First-principles data

ordered Hg0.75Zn0.25Se0.25Te0.75 (space group R3m)
functional: r2SCAN meta-GGA
lattice constant a: 4.501 Å
lattice constant c: 44.18 Å

Ni5Al2Ge (space group C2/m), Zn_Al, substituted fraction x = 1/8
functional: HSE06 hybrid DFT
substitution energy: 0.80 eV

alpha-Sr2VO4 (space group I4/mmm), Sb substituting for V, 1 in 5
functional: r2SCAN meta-GGA
density of states within about 0.4 eV of the Fermi level: 0.150 states/eV per atom
spin polarisation near the Fermi level: 99.26 %
net spin moment of the cell: 5 μB
largest spin moment on one atom: 1.020 μB

Ti5Te4 (space group I4/m), Hf_Ti (7-fold site), substituted fraction x = 1/15
functional: HSE06 hybrid DFT
density of states within about 0.4 eV of the Fermi level: 0.604 states/eV per atom

NbRh (space group Pmma), (110) surface, 7.8 Å film
functional: r2SCAN meta-GGA
work function: 3.99 eV

ordered GaAs0.5Sb0.5 (space group Cm), Al_Ga (site 4 of 8), substituted fraction x = 1/24
functional: PET-OMat-S (machine-learned potential)
substitution energy: -0.05 eV

Fe5Al2(10-11) surface (space group R-3m), 10.2 Å thin film
functional: HSEsol
density of states within about 0.2 eV of the Fermi level: 0.300 states/eV per atom
spin polarisation near the Fermi level: -15.16 %
largest spin moment on one atom: 3.224 μB

Ba2Sr3Pd (space group Immm)
functional: DFT (PBEsol)
lowest optical phonon at the zone centre (negative if imaginary): 29.90 cm⁻¹